DFT results

Calculations on a neutral Ta-on-Ge antisite (site 1 of 2) in ScGe2TaO8 (space group I-4) (24-atom cell, from the pure elements) with MACE-MPA-0 (machine-learned potential) yield an E_form of -3.89 eV. With PBEsol+DMFT, we obtain for Mo2V2S7Te (space group P3m1) a largest long-lived d-shell local moment in the paramagnetic state of 0.510 μ_B and a highest instantaneous on-site magnetic moment of the d electrons of 1.822 μ_B. With r²SCAN+SOC, we obtain for a neutral Rh vacancy in TiRhAs (space group P31m) (27-atom cell, from the pure elements) an E_form of 1.29 eV. Calculations on a Ta_Ti center in IrTiZn2 (space group F-43m) (1 out of 8) with DFT (r2SCAN) yield a lattice parameter a of 6.122 Å, an average of the 8 shortest interatomic distances from the doping site of 2.675 Å and a relative change in volume per atom of 0.519 %. With DFT-PBEsol, we obtain for AgAuScY (space group F-43m) (remark: without LO-TO splitting) a top zone-centre optical mode of 184 cm^-1. Calculations on FePdZr2(1 1 0) (space group P4/mmm) (t_film = 9.0 Å) with v2-sregTM yield a density of states N(E) averaged over approximately E_F ± 0.2 eV of 0.818 states/eV per atom, a spin polarization near E_F of 11.20 % and a max. atomic spin moment m_s of 1.447 μ_B. With PET-OMat-S (machine-learned potential), we obtain for Ba2S3SiTe (space group Cc) a V/N of 31.3 A^3/atom. With DFT-PBEsol, we obtain for AuSe3ThTl (space group Cmcm) a V/N of 26.7 A^3/atom. Calculations on an As_Se center in AgLaSSe2Sr (space group Cmcm) (1 out of 12) with B3PW91 (remark: doubtful) yield a calculated largest eigenvalue gap in the neighborhood of the Fermi level of 1.567 eV, a net μ_spin per cell of 1 μ_B and a max. atomic spin moment m_s of 0.284 μ_B. Calculations on PbRuTeO6 (space group P312) with MACE-MPA-0 (machine-learned potential) yield a lowest zone-center optical phonon frequency (negative if imaginary) of 67.69 cm^-1. Calculations on CaCuY2(1 1 0) (space group P4/mmm) (t_film = 9.9 Å) with DFT-PBEsol yield a γ_surf of 0.83 J/m^2. With DFT-PBEsol, we obtain for CuOPU(1 0 0) (space group P4/nmm) (t_film = 3.7 Å) a γ_surf of 1.42 J/m^2.